Simulation summary

r²SCAN+rVV10 predicts that Cs$_{2}$SeTe$_{2}$Ti in P-1, #2 has a mean Bader basin volume (Cs) of 41.4 Å³, a mean Bader basin volume (Ti) of 12.1 Å³, a mean Bader basin volume (Te) of 58.9 Å³ and a mean Bader basin volume (Se) of 43.0 Å³.

r²SCAN gives Bi$_{2}$F$_{11}$Y in Ibam, #72 a mean Bader basin volume (Y) of 12.0 Å³, a mean Bader basin volume (Bi) of 13.9 Å³ and a mean Bader basin volume (F) of 15.2 Å³.

r²SCAN+rVV10 gives SnTe$_{5}$Y$_{5}$ in C2/m, #12 a mean Bader basin volume (Y) of 16.8 Å³, a mean Bader basin volume (Sn) of 42.5 Å³ and a mean Bader basin volume (Te) of 44.1 Å³.

r²SCAN predicts that CoS$_{2}$Ti in Pnma, #62 has a mean Bader basin volume (Co) of 12.0 Å³, a mean Bader basin volume (Ti) of 9.5 Å³ and a mean Bader basin volume (S) of 19.9 Å³.

r²SCAN predicts that MgN$_{2}$Zn$_{2}$ in P-3m1, #164 has a mean Bader basin volume (Mg) of 5.0 Å³, a mean Bader basin volume (Zn) of 10.4 Å³ and a mean Bader basin volume (N) of 14.3 Å³.

r²SCAN+rVV10 gives Ba$_{3}$Cl$_{8}$Sn in I4/mmm, #139 a mean Bader basin volume (Ba) of 26.2 Å³, a mean Bader basin volume (Sn) of 22.8 Å³ and a mean Bader basin volume (Cl) of 31.9 Å³.

r²SCAN gives orthorhombic barium metaniobate in C222$_{1}$, #20 a mean Bader basin volume (Ba) of 23.6 Å³, a mean Bader basin volume (Nb) of 9.1 Å³ and a mean Bader basin volume (O) of 13.7 Å³.

r²SCAN gives LaNa$_{5}$O$_{16}$W$_{4}$ in I4$_{1}$/a, #88 a mean Bader basin volume (Na) of 9.0 Å³, a mean Bader basin volume (La) of 17.5 Å³, a mean Bader basin volume (W) of 10.9 Å³ and a mean Bader basin volume (O) of 17.3 Å³.

r²SCAN+rVV10 predicts that GeNb4Te4 in Pbam has a mean Bader basin volume (Ge) of 15.8 Å³, a mean Bader basin volume (Nb) of 15.6 Å³ and a mean Bader basin volume (Te) of 40.2 Å³.

r²SCAN gives Ca$_{3}$Ga$_{4}$Pt$_{2}$ in C2/m, #12 a mean Bader basin volume (Ca) of 14.2 Å³, a mean Bader basin volume (Pt) of 30.2 Å³ and a mean Bader basin volume (Ga) of 22.4 Å³.

r²SCAN+rVV10 gives BaPo in Fm-3m a mean Bader basin volume (Ba) of 30.6 Å³ and a mean Bader basin volume (Po) of 60.7 Å³.

r²SCAN+rVV10 gives C$_{6}$H$_{6}$Cl$_{2}$N$_{4}$O$_{2}$ in P-1, #2 a mean Bader basin volume (C) of 6.4 Å³, a mean Bader basin volume (H) of 5.5 Å³, a mean Bader basin volume (O) of 16.3 Å³, a mean Bader basin volume (N) of 14.7 Å³ and a mean Bader basin volume (Cl) of 29.1 Å³.

r²SCAN predicts that Mo$_{4}$Zn$_{5}$ in I4/mmm, #139 has a mean Bader basin volume (Mo) of 15.8 Å³ and a mean Bader basin volume (Zn) of 13.7 Å³.

r²SCAN+rVV10 gives C10H10Cl5FeN2 in Ama2 a mean Bader basin volume (N) of 12.9 Å³, a mean Bader basin volume (H) of 4.5 Å³, a mean Bader basin volume (Fe) of 10.4 Å³, a mean Bader basin volume (C) of 10.2 Å³ and a mean Bader basin volume (Cl) of 31.7 Å³.

r²SCAN gives AlV3O9 in C2/c a mean Bader basin volume (Al) of 3.2 Å³, a mean Bader basin volume (V) of 7.7 Å³ and a mean Bader basin volume (O) of 17.1 Å³.

r²SCAN+rVV10 predicts that C$_{7}$H$_{7}$IO$_{3}$ in P2$_{1}$/c, #14 has a mean Bader basin volume (C) of 7.2 Å³, a mean Bader basin volume (H) of 6.2 Å³, a mean Bader basin volume (O) of 15.6 Å³ and a mean Bader basin volume (I) of 43.3 Å³.

r²SCAN predicts that In$_{6}$Ni in P4/mmm, #123 has a mean Bader basin volume (Ni) of 16.0 Å³ and a mean Bader basin volume (In) of 24.6 Å³.

r²SCAN predicts that AlGaMg in F-43m, #216 has a mean Bader basin volume (Mg) of 6.7 Å³, a mean Bader basin volume (Ga) of 36.5 Å³ and a mean Bader basin volume (Al) of 16.2 Å³.

r²SCAN gives YSc2Mg in I4/mmm a mean Bader basin volume (Y) of 24.5 Å³, a mean Bader basin volume (Sc) of 23.9 Å³ and a mean Bader basin volume (Mg) of 29.2 Å³.

r²SCAN gives AlSiY in Cmcm, #63 a mean Bader basin volume (Y) of 16.0 Å³, a mean Bader basin volume (Al) of 14.1 Å³ and a mean Bader basin volume (Si) of 28.7 Å³.

r²SCAN predicts that C$_{3}$Hf$_{4}$S$_{3}$Ti$_{2}$ in C2/c, #15 has a mean Bader basin volume (Hf) of 12.0 Å³, a mean Bader basin volume (Ti) of 9.3 Å³, a mean Bader basin volume (C) of 14.2 Å³ and a mean Bader basin volume (S) of 20.2 Å³.

r²SCAN+rVV10 predicts that PuHCl6 in C2/c has a mean Bader basin volume (Pu) of 16.8 Å³, a mean Bader basin volume (H) of 2.7 Å³ and a mean Bader basin volume (Cl) of 32.5 Å³.

r²SCAN predicts that NbTi$_{2}$Zn$_{2}$ in P-1, #2 has a mean Bader basin volume (Ti) of 12.2 Å³, a mean Bader basin volume (Nb) of 20.3 Å³ and a mean Bader basin volume (Zn) of 17.4 Å³.

r²SCAN+U predicts that F$_{5}$InMn in C2/c, #15 has a mean Bader basin volume (Mn) of 10.5 Å³, a mean Bader basin volume (In) of 11.3 Å³ and a mean Bader basin volume (F) of 16.2 Å³.

r²SCAN predicts that cubic trilithium bismuthide in Fm-3m, #225 has a mean Bader basin volume (Li) of 4.1 Å³ and a mean Bader basin volume (Bi) of 62.9 Å³.

r²SCAN gives Ba$_{4}$LuO$_{12}$Re$_{2}$ in R-3m, #166 a mean Bader basin volume (Ba) of 22.0 Å³, a mean Bader basin volume (Lu) of 11.3 Å³, a mean Bader basin volume (Re) of 8.9 Å³ and a mean Bader basin volume (O) of 13.0 Å³.

r²SCAN predicts that AlGeMg$_{2}$Rh$_{4}$ in P4/mmm, #123 has a mean Bader basin volume (Mg) of 4.8 Å³, a mean Bader basin volume (Rh) of 20.3 Å³, a mean Bader basin volume (Al) of 6.1 Å³ and a mean Bader basin volume (Ge) of 13.6 Å³.

r²SCAN+U gives BiF$_{6}$LiNi in P4$_{2}$nm, #102 a mean Bader basin volume (Li) of 3.2 Å³, a mean Bader basin volume (Bi) of 17.3 Å³, a mean Bader basin volume (Ni) of 8.9 Å³ and a mean Bader basin volume (F) of 14.8 Å³.

r²SCAN+rVV10 gives AgNaTe$_{3}$Zr in P2$_{1}$/m, #11 a mean Bader basin volume (Na) of 10.4 Å³, a mean Bader basin volume (Ag) of 20.8 Å³, a mean Bader basin volume (Zr) of 15.1 Å³ and a mean Bader basin volume (Te) of 40.5 Å³.

r²SCAN+U gives CoCu$_{2}$F$_{9}$ in C2/m, #12 a mean Bader basin volume (Cu) of 6.8 Å³, a mean Bader basin volume (Co) of 6.9 Å³ and a mean Bader basin volume (F) of 14.1 Å³.

r²SCAN predicts that Cu5Ga in R32 has a mean Bader basin volume (Cu) of 11.8 Å³ and a mean Bader basin volume (Ga) of 12.6 Å³.

r²SCAN+U gives Br$_{12}$Ce$_{7}$Tc in R-3, #148 a mean Bader basin volume (Ce) of 23.7 Å³, a mean Bader basin volume (Tc) of 33.9 Å³ and a mean Bader basin volume (Br) of 42.5 Å³.